First-principles data

formula  system  theory  remark  energy relative to AbBcBbA BcCaCcB stacking at -2 V/nm [meV per unit cell]  energy relative to AbBcBbA BcCaCcB stacking at -1 V/nm [meV per unit cell]  energy relative to AbBcBbA BcCaCcB stacking at -0.4 V/nm [meV per unit cell]  energy relative to AbBcBbA BcCaCcB stacking at 0 V/nm [meV per unit cell]  energy relative to AbBcBbA BcCaCcB stacking at 0.4 V/nm [meV per unit cell]  energy relative to AbBcBbA BcCaCcB stacking at 1 V/nm [meV per unit cell]
parallel bilayer of MoSi2N4 midway between AbBcBbA BcCaCcB and AbBcBbA CaAbAaC stacking  site order bottom to top, uppercase = anion, E_ext = D/ε0 along +z (up), fixed ions  rev-vdW-DF2  not checked against measurements  10.27  10.82  11.15  11.37  11.59  11.92